Computed values

We ran DFT (r2SCAN) on Mn substituting for Ti (site 2 of 2) in Ti3CrN4 (space group Pmmm) (1 in 12) and found that its D(E) averaged from about 0.4 eV below to about 0.4 eV above EF is 0.361 states/eV per atom, its spin polarization around the Fermi energy is -7.50 %, its total magnetization of the cell is 13.11 μB and its largest local magnetic moment (spin contribution) is 3.816 μB.
We ran DFT (r2SCAN) on rock-salt CdSe and found that its D(E) averaged from about 0.4 eV below to about 0.4 eV above EF is 0.266 states/eV per atom.
We ran r2SCAN+rVV10 on a neutral Ba vacancy (site 2 of 2) in Ba2PtNi (space group R3m) (28-atom cell) and found that its D(E) averaged from about 0.4 eV below to about 0.4 eV above EF is 0.662 states/eV per atom, its spin polarization around the Fermi energy is -3.73 %, its total magnetization of the cell is 2.497 μB and its largest local magnetic moment (spin contribution) is 0.462 μB.
When a V_Te (q = 0) center (site 1 of 6) in WMo3S2Te6 (space group Pm) (24-atom simulation cell) is calculated with OFR2, the D(E) averaged from about 0.4 eV below to about 0.4 eV above EF is 0.412 states/eV per atom.
When Pd substituting for Au (site 3 of 3) in NiAu3 (space group I4/mmm) (8.33% Pd) is calculated with DFT (r2SCAN) (remark: doubtful: the cells may be in different spin or electronic states, so their differences needn't come from the stated change), the D(E) averaged from about 0.4 eV below to about 0.4 eV above EF is 0.668 states/eV per atom.
We ran hybrid DFT (HSE06) on a neutral N interstitial in BaLaSb (space group I4/mmm) (30-atom cell) and found that its D(E) averaged from about 0.4 eV below to about 0.4 eV above EF is 0.853 states/eV per atom.
When TiPt2Cu (space group P4/mmm) is calculated with optPBE-vdW, the D(E) averaged from about 0.4 eV below to about 0.4 eV above EF is 0.479 states/eV per atom.
When Nb5BGe3 (space group P63/mcm) is calculated with optB88-vdW, the D(E) averaged from about 0.4 eV below to about 0.4 eV above EF is 0.505 states/eV per atom.
When a V_Ca (q = 0) center in CaNi2Ga2 (space group I4/mmm) (25-atom simulation cell) is calculated with DFT (r2SCAN), the D(E) averaged from about 0.4 eV below to about 0.4 eV above EF is 0.581 states/eV per atom.
We ran DFT-PBEsol on NbCo6Al5 (space group Cmmm) and found that its D(E) averaged from about 0.4 eV below to about 0.4 eV above EF is 0.579 states/eV per atom, its spin polarization around the Fermi energy is 21.96 %, its Hill-averaged shear modulus GH is 92.40 GPa, its E_VRH is 239.3 GPa, its largest local magnetic moment (spin contribution) is 0.413 μB and its νH is 0.295.
When a Co_Zn center in SrAu2ZnSn (space group I-4m2) (sublattice concentration 1/5) is calculated with DFT (r2SCAN), the D(E) averaged from about 0.4 eV below to about 0.4 eV above EF is 0.448 states/eV per atom, the spin polarization around the Fermi energy is -9.15 %, the total magnetization of the cell is 1.93 μB and the largest local magnetic moment (spin contribution) is 1.992 μB.
When Ga3B5N4As4 (space group Cm) is calculated with DFT-PBEsol (remark: doubtful), the D(E) averaged from about 0.4 eV below to about 0.4 eV above EF is 0.118 states/eV per atom.
When Ag14SnGe (space group Amm2) is calculated with hybrid DFT (HSE06), the D(E) averaged from about 0.4 eV below to about 0.4 eV above EF is 0.255 states/eV per atom.
We ran rMS-RPBEl on a B_i (q = 0) center in CaPd2Zn2 (space group I4/mmm) (30-atom simulation cell) and found that its D(E) averaged from about 0.4 eV below to about 0.4 eV above EF is 0.355 states/eV per atom.
We ran DFT (r2SCAN) on a V_Fe (q = 0) center (next to 1 Co, 4 Fe and 3 Ni) in Fe6CoNi (space group R-3m) (32-atom simulation cell) and found that its D(E) averaged from about 0.4 eV below to about 0.4 eV above EF is 0.510 states/eV per atom, its spin polarization around the Fermi energy is -47.56 %, its total magnetization of the cell is 74.06 μB and its largest local magnetic moment (spin contribution) is 3.068 μB.
When Ni substituting for Rh (site 1 of 2) in Rh2CoAl4 (space group P4/mmm) (1 in 8) is calculated with HISS, the D(E) averaged from about 0.4 eV below to about 0.4 eV above EF is 0.267 states/eV per atom, the spin polarization around the Fermi energy is 21.91 %, the total magnetization of the cell is 3.52 μB and the largest local magnetic moment (spin contribution) is 1.484 μB.
We ran hybrid DFT (HSE06) on Au5Cu3 (space group Cmmm) and found that its D(E) averaged from about 0.4 eV below to about 0.4 eV above EF is 0.238 states/eV per atom.
We ran r2SCAN+rVV10 on Ba3Zr2TaO9 (space group P-3m1) and found that its D(E) averaged from about 0.4 eV below to about 0.4 eV above EF is 0.186 states/eV per atom.
When a V_Bi (q = 0) center (6-fold site) in Li4Ba3Bi4 (space group C2/m) (33-atom simulation cell) is calculated with HISS, the D(E) averaged from about 0.4 eV below to about 0.4 eV above EF is 0.131 states/eV per atom.
When a Ta_Si (q = 0) center in Ta4CoSi (space group I422) (24-atom simulation cell) is calculated with DFT-PBEsol, the D(E) averaged from about 0.4 eV below to about 0.4 eV above EF is 0.846 states/eV per atom.
We ran TM on Sn substituting for Pb in Zr5Pb3 (space group P63/mcm) (1 in 12) and found that its D(E) averaged from about 0.4 eV below to about 0.4 eV above EF is 0.704 states/eV per atom.
We ran DFT (r2SCAN) on TaNb3Ru4 (space group I4/mmm) and found that its D(E) averaged from about 0.4 eV below to about 0.4 eV above EF is 1.035 states/eV per atom.
We ran AM05 on an In_Al center (5-fold site) in YAg2Al2 (space group Cmme) (sublattice concentration 1/12) and found that its D(E) averaged from about 0.4 eV below to about 0.4 eV above EF is 0.512 states/eV per atom.
We ran hybrid DFT (HSE06) on BaNi4Au8 (space group I4/mmm) and found that its D(E) averaged from about 0.4 eV below to about 0.4 eV above EF is 0.388 states/eV per atom.
When Ba4MgIn (space group P4/mmm) is calculated with DFT (r2SCAN), the D(E) averaged from about 0.4 eV below to about 0.4 eV above EF is 0.968 states/eV per atom.
We ran DFT-PBEsol on a Fe_i (q = 0) center in Y3Fe2Ge7 (space group P2/m) (24-atom simulation cell) and found that its D(E) averaged from about 0.4 eV below to about 0.4 eV above EF is 0.600 states/eV per atom, its spin polarization around the Fermi energy is -1.87 %, its total magnetization of the cell is 2.812 μB and its largest local magnetic moment (spin contribution) is 1.165 μB.
We ran rMS-RPBEl on Ni2Sn3 (space group P63/mmc) and found that its D(E) averaged from about 0.4 eV below to about 0.4 eV above EF is 0.340 states/eV per atom.
When Sm2CrMoO8 (space group I-4m2) is calculated with hybrid DFT (HSE06), the D(E) averaged from about 0.4 eV below to about 0.4 eV above EF is 0.321 states/eV per atom, the spin polarization around the Fermi energy is 99.65 % and the largest local magnetic moment (spin contribution) is 5.410 μB.
We ran hybrid DFT (HSE06) on a Si_Ge center in IrGe2 (space group Fm-3m) (sublattice concentration 1/16) and found that its D(E) averaged from about 0.4 eV below to about 0.4 eV above EF is 0.363 states/eV per atom.
When a Zn_Au center in BaAuCu (space group P-6m2) (sublattice concentration 1/8) is calculated with DFT (LDA) (remark: doubtful), the D(E) averaged from about 0.4 eV below to about 0.4 eV above EF is 0.420 states/eV per atom.
When a Ba_K center in a sheet of KOsOBr4 (sublattice concentration 1/4) is calculated with optB86b-vdW, the D(E) averaged from about 0.4 eV below to about 0.4 eV above EF is 0.691 states/eV per atom, the spin polarization around the Fermi energy is -3.21 % and the largest local magnetic moment (spin contribution) is 0.111 μB.
We ran DFT-PBEsol on Zr3B4 (space group Immm) and found that its D(E) averaged from about 0.4 eV below to about 0.4 eV above EF is 0.444 states/eV per atom.